1. Co2PtNiAl4 in P4/mmm: revPBE average DOS within approximately ±0.2 eV of the Fermi level 0.430 states/eV per atom
2. AgAu4Sn in P-6m2: WC computed bandgap 0.00 eV
3. pyrite-type CoTe<sub>2</sub>: DFT (PBE) average DOS within approximately ±0.4 eV of the Fermi level 0.728 states/eV per atom
4. rhombohedral ordered AlP<sub>0.5</sub>As<sub>0.5</sub> in R3m: rSCAN (remark: doubtful: it includes the strain energy of another functional's geometry) ΔE relative to the Cm configuration 3.806 meV per atom
5. orthorhombic ordered Si<sub>0.5</sub>Sn<sub>0.5</sub> in Imm2: PET-MAD-S 1.6 (machine-learned potential) ΔH<sub>f</sub> 0.16 eV/atom
6. hexagonal Zr<sub>6</sub>NiTe<sub>2</sub> in P-62m: DFT (PBEsol) average DOS within approximately ±0.2 eV of the Fermi level 0.598 states/eV per atom
7. tetragonal Sr<sub>2</sub>ZrPbO<sub>6</sub> in P4/mmm: DFT-LDA ΔH<sub>f</sub> -2.85 eV/atom
8. hexagonal TiMoN<sub>2</sub> in P-6m2, (0001) in-plane biaxial strain of -1%: r2SCAN meta-GGA lattice parameter along the a axis 2.940 Å, cell length c 10.46 Å, density ρ 7.291 g/cc, mean nearest-neighbour distance 2.122 Å, shortest Mo nearest-neighbour distance 2.165 Å, longest center-to-vertex distance in the Mo coordination polyhedron 2.192 Å
9. tetragonal MgPbO<sub>2</sub> in P4/nmm, -0.8% axial strain in the [001] direction: HSE06@PBE computed bandgap 2.84 eV
10. Ge4ScBi3Te10 in Pm: r2SCAN meta-GGA average volume per atom 32.7 Å3/atom
11. orthorhombic IrPdSi<sub>2</sub> in Pmm2: DFT (PBEsol) density ρ 10.79 g/cc, mean nearest-neighbour distance 2.444 Å, lattice parameter along the a axis 3.009 Å, unit cell dimension b 3.598 Å, cell length c 5.042 Å, average of the 12 shortest interatomic distances from the Pd site 2.731 Å
12. orthorhombic Pt<sub>3</sub>Mg<sub>3</sub>Sn<sub>2</sub> in Pmm2: DFT (PBE) average DOS within approximately ±0.2 eV of the Fermi level 0.381 states/eV per atom